Calculated properties

[DFT-r2SCAN] NbMo3S4Se4, sheet: D(E) averaged from about 0.4 eV below to about 0.4 eV above E_F = 0.304 states/eV per atom
[SCAN] Ca5GaGe2 (I4/mcm, #140) (remark: doubtful: the average over energy may be far from the value at the Fermi level itself, and can even change the other way): D(E) averaged from about 0.4 eV below to about 0.4 eV above E_F = 0.595 states/eV per atom
[AM05] CuSiY (P63/mmc, #194), La atom occupying an Y lattice site, 1 of 8 replaced: D(E) averaged from about 0.4 eV below to about 0.4 eV above E_F = 0.504 states/eV per atom
[r2SCAN+rVV10] Ge3MoZr4 (I4/mcm, #140): D(E) averaged from about 0.4 eV below to about 0.4 eV above E_F = 0.553 states/eV per atom
[DFT-r2SCAN] AsBiSc4Se2 (P2/m, #10), neutral missing Se atom (site 2 of 2), cell size N_atoms = 32: D(E) averaged from about 0.4 eV below to about 0.4 eV above E_F = 0.488 states/eV per atom
[DFT-PBEsol] GaRh4Sc2Zn (P4/mmm, #123), neutral Rh-on-Ga antisite defect, cell size N_atoms = 32: D(E) averaged from about 0.4 eV below to about 0.4 eV above E_F = 0.531 states/eV per atom
[DFT-PBEsol] MgSc4In3 (Pmma), neutral In-on-Sc antisite (site 2 of 2), 32-atom cell: D(E) averaged from about 0.4 eV below to about 0.4 eV above E_F = 0.819 states/eV per atom
[DFT-PBEsol] IrNb4Pd3Si4 (Pm, #6), neutral Pd-on-Nb antisite defect (site 2 of 4), cell size N_atoms = 24: D(E) averaged from about 0.4 eV below to about 0.4 eV above E_F = 0.527 states/eV per atom